At the r²SCAN (on a learned potential's structures, which DFT didn't relax again where its forces were small, with any size correction from that potential's own relaxations) level, CsB3O5 (cesium triborate) in P212121 shows a migration barrier for interstitial Cu along the easiest path of 0.569 eV.